Computed values

Nb5GaAs2 [I4/mcm]
functional: r²SCAN
partial DOS of Nb 4d states at E$_F$ per eV and Nb atom: 0.62
partial DOS of Ga 4s states at E$_F$ per eV and Ga atom: 0.015
partial DOS of Ga 4p states at E$_F$ per eV and Ga atom: 0.12
partial DOS of As 4s states at E$_F$ per eV and As atom: 0.011
partial DOS of As 4p states at E$_F$ per eV and As atom: 0.080